Simulation summary

formula; space group; system; theory; remark; formation enthalpy [eV]
MgAg2Sn; P4/mmm; neutral Sn-on-Ag antisite, 32-atom cell, from the pure elements; hybrid DFT (HSE06); doubtful: it includes the strain energy of another functional's geometry; 0.82
BiPd7As2; Fmmm; neutral Pd vacancy (V_Pd) (12-fold site), 30-atom cell, from the pure elements; DFT-PBEsol; -; 0.89
PdU2S4; Fdd2; neutral S-on-Pd antisite (S_Pd), 28-atom cell, from the pure elements; DFT-PBEsol; -; 0.53
NiPt2Ti3Si3; P3m1; neutral Ni vacancy (V_Ni), 36-atom cell, from the pure elements; hybrid DFT (HSE06); -; 2.72
BiCa; P4/mmm; neutral C at an interstitial site (C_i), 32-atom cell, Bi-rich; r²SCAN+D3(BJ)-ATM+SOC; doubtful: it includes the strain energy of another functional's geometry; 2.61
Ga2Cu2Y; P4/nmm; neutral Ga-on-Cu antisite (Ga_Cu) (4-fold site), 30-atom cell, from the pure elements; r²SCAN+SOC; doubtful: it includes the strain energy of another functional's geometry; -0.51
Al5NAs4; Cm; neutral Al vacancy (V_Al) (site 5 of 5), 50-atom cell, from the pure elements; DFT (r2SCAN); -; 2.84
Pd3La2Ge5; C2/c; neutral Ge vacancy (V_Ge) (site 1 of 3), 40-atom cell, from the pure elements; DFT-PBEsol; -; 1.46
MnAc2O2Se2; P-1; neutral Se interstitial (Se_i), 28-atom cell, from the pure elements; hybrid DFT (HSE06); -; 1.55
V2Nb3N5; P-6m2; neutral Nb vacancy (Vac_Nb) (site 1 of 2), 40-atom cell, from the pure elements; mBEEF; doubtful: it includes the strain energy of another functional's geometry; 3.62
CdZn4Te5; Cm; neutral Te interstitial, 30-atom cell, from the pure elements; DFT (LDA); doubtful: it includes the strain energy of another functional's geometry; 1.96
Y6Ge2Se3S; P-1; neutral Ge vacancy (V_Ge), 36-atom cell, from the pure elements; PET-MAD-S 1.6 (machine-learned potential); -; 2.73